crystal & case & method & remark & result \\
\hline
the reaction CH2C(CH)O* → CH2C(C)O* + H* on Ru(0001) & - & r2SCAN+rVV10//rev-vdW-DF2 & the same calculation in rev-vdW-DF2 missed its lab check & activation barrier from the adsorbed reactant 0.36 eV \\
amorphous In-Ga-Zn oxide (In:Ga:Zn = 4:1:1) & O atom (bonded to 2 In and 1 Ga; 2.44 Å from the defect) at an O vacancy (charge 0; the missing O was bonded to 3 In and 1 Ga; nearest metals Ga at 1.5 Å, In at 1.8 Å, In at 2.3 Å, In at 2.8 Å and In at 3.8 Å) & LAK on r2SCAN geometries & such values missed their lab check; a learned potential made the glass & quadrupole coupling C_Q of ¹⁷O 4.90 MHz \\